## Y12Cu5Sb (Immm)
GGA-PBEsol results
shear modulus: 23 GPa
Young's modulus: 61 GPa

## Hf5Al3C (P63/mcm)
r2SCAN+rVV10 results
shear modulus: 84 GPa
Young's modulus: 205 GPa

## BaSrAuSi3 (Fmmm)
r2SCAN meta-GGA results
shear modulus: 47 GPa
Young's modulus: 115 GPa

## K2La2Ti3O10 (I4/mmm)
r2SCAN meta-GGA results
shear modulus: 60 GPa
Young's modulus: 154 GPa